Calculated properties

DFT (PBEsol) gives the neutral Vac_{O} defect in OTi5 (No. 15) (36-site supercell, μ_Ti at the Ti-rich limit) a formation energy of 0.1 eV.